Simulation summary

At the PBEsol+SOC level, CaMgS2 [P4/mmm] shows a V/N of 20.1 Å3/atom.